compound  system  theory  principal ¹⁴N hyperfine value (smallest in size) [MHz]  principal ¹⁴N hyperfine value (middle in size) [MHz]  principal ¹⁴N hyperfine value (largest in size) [MHz]  core-polarization part of the isotropic ¹⁴N hyperfine coupling [MHz]
2H-aluminum nitride  substitutional Na on the Al site, charge +1, spin 3/2, about C3v symmetry, nucleus: N with 3 Al at 1.86 Å and 1 Na at 2.22 Å, 3.49 Å from the atom with the most spin  DFT-HSE06  -0.32  -0.32  13.8  -4.91